Computed values

With DFT (PBEsol), we obtain for BaSnCuSe3 [P21/m] (+2% biaxial strain in the (010) plane, other dimensions held) a DOS within ~0.4 eV of E_F of 0.474 states/eV per atom, an E_strain of 4.980 meV per atom and a mean in-plane stress (negative in compression) of 1.385 GPa. With DFT (PBEsol), we obtain for NiV4InSe8 [F-43m] a DOS within ~0.4 eV of E_F of 0.490 states/eV per atom, a spin polarization P close to the Fermi level of -18.39 %, a Hill shear modulus of 35.32 GPa, an aggregate Young's modulus Y (VRH) of 94.44 GPa, a C11 of 136.8 GPa and a C12 of 76.25 GPa. Calculations on Hf4FeZn3 [P4/mmm] (spins alternating (001) planes) with r2SCAN meta-GGA yield a DOS within ~0.4 eV of E_F of 0.481 states/eV per atom, a maximum spin magnetic moment on a single atom of 1.609 μ_B and a relative energy vs. the run started from ferromagnetic order of 3.92 meV per Fe atom. With MS-B86bl, we obtain for CrInO2 [C2/m] a DOS within ~0.4 eV of E_F of 0.066 states/eV per atom and a maximum spin magnetic moment on a single atom of 2.815 μ_B. Calculations on TiWTa2Se8 [P-6m2] with r²SCAN+rVV10 yield a DOS within ~0.4 eV of E_F of 0.429 states/eV per atom. With r2SCAN meta-GGA, we obtain for InB6N4As3 [Imm2] (-1.6% biaxial strain in the (010) plane) a DOS within ~0.4 eV of E_F of 0.056 states/eV per atom, an E_strain of 8.272 meV per atom and a mean in-plane stress (negative in compression) of -7.928 GPa. Calculations on AgSbH6 [P4/mmm] (P4/mmm atomic arrangement with 67% mixed pairs) with r2SCAN meta-GGA yield a DOS within ~0.4 eV of E_F of 0.133 states/eV per atom and a ΔE vs. Fm-3m order of 36.60 meV per atom. Calculations on Sn3VSe8 [P-3m1] (biaxial ε_∥ = -0.75%, (0001) plane) with DFT-LDA yield a DOS within ~0.4 eV of E_F of 0.341 states/eV per atom, a spin polarization P close to the Fermi level of 59.38 % and a maximum spin magnetic moment on a single atom of 1.434 μ_B. Calculations on LaFeS3 [Pnma] with r2SCAN meta-GGA yield a DOS within ~0.4 eV of E_F of 0.444 states/eV per atom, a spin polarization P close to the Fermi level of -26.88 % and a maximum spin magnetic moment on a single atom of 2.876 μ_B. With DFT-LDA, we obtain for Sn3MnSr [Pm-3m] (remark: not the ground state) a DOS within ~0.4 eV of E_F of 0.937 states/eV per atom and a maximum spin magnetic moment on a single atom of 2.285 μ_B. Calculations on Cu2La3O7 [I4/mmm] with PBEsol+U yield a DOS within ~0.4 eV of E_F of 0.204 states/eV per atom. Calculations on GeSi6C6Sn [R3m] with r2SCAN meta-GGA yield a DOS within ~0.4 eV of E_F of 0.092 states/eV per atom.